DFT results

formula  symmetry  system  experiment  functional  remark  magnetic moment per atom [μB/atom]
Co<sub>2</sub>TiSc (110) surface  Fm-3m  film thickness 4.3 Å  -  DFT (LDA)  -  0.00
RhMnHf<sub>2</sub> (110) surface  Fm-3m  film thickness 4.5 Å  -  EV93  -  0.42
Cs2LiFeCl6  -  (110) film, about 14 Å thick, with F for the outermost Cl  -  hybrid DFT (HSE06)  -  0.50
Pt<sub>5</sub>Cr (110) surface  P4/mmm  film thickness 3.8 Å  -  DFT (PBEsol)  doubtful: the cells may differ in a second way, such as a distortion that only some of them made, so their differences needn't come from the stated change  0.12
VTlF2  -  (11-20) film, about 10 Å thick (on the ordered crystal's own axes)  -  WC  -  0.75
ZnPt<sub>3</sub>Ti<sub>2</sub> (100) surface  C2/m  film thickness 4.1 Å  -  DFT (r2SCAN)  -  0.04
PbFeO<sub>3</sub>  R-3  -  -  OFR2  -  0.40
Mn<sub>2</sub>PtPd<sub>2</sub>Co<sub>4</sub>  C2/m  -  -  DFT (r2SCAN)  -  1.77
Heusler-type trimanganese silicide  -  -  -  DFT (PBEsol)  doubtful  0.27
Pt<sub>2</sub>FeV  Pmmn  -  -  DFT (PBEsol)  doubtful  0.47
Co<sub>4</sub>Mn  I4/m  -  -  hybrid DFT (HSE06)  -  2.27
LaCrCl6  Fm-3m  -  -  r2SCAN+rVV10  -  0.38
Co<sub>4</sub>Fe<sub>3</sub>  I4/mmm  -  -  DFT (r2SCAN)  -  2.25
Ru4Ir4Co  -  (100) film, about 8 Å thick (on the ordered crystal's own axes)  -  DFT (LDA)  -  0.01
Ir<sub>2</sub>O<sub>2</sub>F<sub>3</sub>  -  (001)-cut slab, ~11 Å thick, indexed on the ordered crystal's axes, outermost F replaced by Br  -  HSE03  -  0.14
MnPbBr<sub>4</sub>  P2/m  2D sheet, layer count 2  -  HISS  -  0.83
BiMnSe<sub>2</sub>Br  Pnma  -  -  HSEsol  not the ground state  1.00
NiPdCo<sub>4</sub>  Amm2  -  -  DFT (r2SCAN)  -  1.41
Ru<sub>2</sub>FeCr<sub>12</sub>  I4/m  -  -  TM  -  0.16
Fe<sub>2</sub>MoV (110) surface  P4/mmm  film thickness 5.8 Å  -  DFT (r2SCAN)  doubtful  0.65
NdScGe  I4/mmm  -  -  PBEsol+SOC  -  1.31
VFe2Pb3  Cmmm  -  -  DFT (PBEsol)  -  0.83
CoZn<sub>3</sub>Te<sub>4</sub>O<sub>12</sub>  P-1  -  -  DFT (PBEsol)  -  0.15
Ni<sub>3</sub>Fe<sub>7</sub>  C2/m  -  Fe0.7Ni0.3 (alloy): saturation moment per atom 2.272 μB (2 K, mean moment, mainly bcc with minor fcc before annealing)  DFT (r2SCAN)  -  2.10